optB88-vdW//rev-vdW-DF2 run on surface reaction CH3CH2OH(ad) → CH3CH2O(ad) + H(ad) on ethylbenzene-modified Ru(0001) (1.3 molecules nm⁻²), 1.59 nm² cell, PhEt: ethylbenzene (remark: the same calculation in rev-vdW-DF2 missed its lab check on clean surfaces' barriers; any barrier to entering the layer is left out) finished: ETS − E(gas-phase reactant) = -0.04 eV
RPBE//rev-vdW-DF2 run on dissociation of adsorbed CH3OH into adsorbed CH2OH and H on CH2CHCH2-precovered Mo(110) (2.7 CH2CHCH2 per nm²), 1.12 nm² of surface per periodic cell (remark: any barrier to entering the layer is left out) finished: ETS − E(gas-phase reactant) = 0.97 eV